Simulation summary

Calculations on ZrYBa2O6 in C2/m (ε_biax = +2.4% in the (001) plane) with GAM yield a volume of 16.9 Å³/atom.
With CHGNet 0.3.0 (machine-learned potential), we obtain for K2NiF4-type SnBa2O4 (+4.5% shear deformation between [001] and [100]) a strain energy per atom of 3.633 meV atom⁻¹ and a shearing stress of 1.517 GPa.
With r2SCAN+D3(BJ), we obtain for TlIn3H4S4 in P1 a volume of 22.6 Å³/atom.
When HgS (α (trigonal)) is measured, the band gap is 2.0 eV. Calculations on HgS in Pmmn with N12 yield a calculated energy gap of 0.21 eV.
Calculations on HgPbBaO2Br2 in Cm with SevenNet-l3i5 (machine-learned potential) yield a bulk modulus B0 of 27 GPa.
Calculations on In2Te in Cmcm (+2% biaxial strain in the (100) plane) with MS0 yield an electronic DOS in a window of about ±0.2 eV centered on the Fermi energy of 0.387 states/eV per atom.
With PBEsol, we obtain for Mo4WTa in Cmmm (ε_biax = -2% in the (010) plane) an electronic DOS in a window of about ±0.2 eV centered on the Fermi energy of 0.477 states/eV per atom, a strain energy per atom of 22.19 meV atom⁻¹ and an average of the two in-plane principal stresses (tension taken as positive) of -11.54 GPa.
Calculations on NaCl2 in I4/mmm with r2SCAN yield a lowest zone-centre optic mode frequency (negative when imaginary) of 28.36 cm^-1.
Calculations on Ir2ZrSSe5 in Cm with HSE06 yield a calculated energy gap of 0.00 eV.
With HSE06, we obtain for Cu2NiCo in P4/mmm a volume of 12.1 Å³/atom.
Calculations on ordered MgS0.8Te0.2 in I-4m2 with PBEsol yield a static k value of 7.1.
Calculations on CdFeCs2C6N6 in Fm-3m (at 8 gigapascals) with M11 yield a calculated energy gap of 10.56 eV.